Computed values

RPBE//rev-vdW-DF2 run on Mo(321) with adsorbed CH₃C (remark: the same calculation in rev-vdW-DF2 missed its lab check) finished: formation energy with CH₄(g) and H₂(g) as reference states = 1.71 eV
optB88-vdW//rev-vdW-DF2 run on Ta(NH3)I adsorbed on N-terminated ε-TaN(10-11) (remark: the same calculation in rev-vdW-DF2 missed its lab check) finished: formation energy w.r.t. Ta(s) + HI(g) + NH₃(g) + H₂(g) = -2.88 eV